Computed values

crystal & system & method & remark & top of the occupied states relative to that of the polar orthorhombic Pca2_1 film, anion-aligned [eV] & conduction band minimum relative to that of the polar Pca21 film (aligned at the anions) [eV] \\
\hline
orthorhombic antipolar ZrO$_{2}$ (space group No. 61, Pbca) containing calcium on 6.25% of its cation sites and charge-balancing oxygen vacancies on 3.12% of its O sites & in-plane lattice fixed to the polar phase's (111) plane at 0% biaxial strain, most stable orientation of this phase, one Zr$_{30}$Ca$_{2}$O$_{62}$ special quasirandom structure & HSE06 on r2SCAN+rVV10 geometries & not checked against measurements; the polar phase is strongly distorted & -0.14 & -0.36 \\